CaF₂ (#225), Na atom occupying a Ca lattice site / HSE06 hybrid DFT (remark: further charges may be stable) / free-to-bound emission linewidth at 300 K (electron capture in charge state 0) 1.15 eV
beta-GeSe₂, Sb atom occupying a Ge lattice site, reduced coordinates (0.16, 0.5, 0.3), position 4e / HSE06 hybrid DFT / free-to-bound emission linewidth at 300 K (electron capture in charge state +1) 0.41 eV
cadmoselite (CdSe), Cd monovacancy / r2SCAN+rVV10 with HSE06 band edges (remark: further charges may be stable) / free-to-bound emission linewidth at 300 K (electron capture in charge state -1) 0.34 eV
Pd3P2S8 (P-3m1), interstitial Cu / r2SCAN+rVV10 with HSE06 band edges / emission linewidth at 300 K for hole capture by the 0 charge state 0.19 eV
CsAsSe₂ (#61), Se monovacancy, 8c lattice site at (0.14, 0.03, 0.42) in reduced coordinates / r2SCAN+rVV10 with HSE06 band edges (remark: further charges may be stable) / free-to-bound emission linewidth at 300 K (electron capture in charge state +1) 0.28 eV
Ca₂Ta₂O₇ (#12), N atom occupying an O lattice site, 2c lattice site at (0, 0, 0.5) in reduced coordinates / r2SCAN with HSE06 band edges (remark: further charges may be stable) / free-to-bound emission linewidth at 300 K (electron capture in charge state 0) 0.65 eV
h-BN (#194), P atom occupying a N lattice site / HSE06 hybrid DFT / emission linewidth at 300 K for hole capture by the -1 charge state 0.57 eV
C (Fd-3m), interstitial Zn / r2SCAN with HSE06 band edges / emission linewidth at 300 K for hole capture by the 0 charge state 0.35 eV
CaTiTeO₆ (#149), N atom occupying an O lattice site / r2SCAN with HSE06 band edges / emission linewidth at 300 K for hole capture by the -1 charge state 0.70 eV
cubic InP (#216), Ta atom occupying an In lattice site / DD-RSH-CAM / free-to-bound emission linewidth at 300 K (electron capture in charge state +2) 0.22 eV
MgZnSe2 (P-4m2), Li on Zn's site / r2SCAN+rVV10 with HSE06 band edges (remark: further charges may be stable) / free-to-bound emission linewidth at 300 K (electron capture in charge state 0) 0.42 eV
defect chalcopyrite ZnAl₂Te₄, vanadium atom occupying a Zn lattice site / r2SCAN+rVV10 with HSE06 band edges (remark: further charges may be stable) / free-to-bound emission linewidth at 300 K (electron capture in charge state +1) 0.28 eV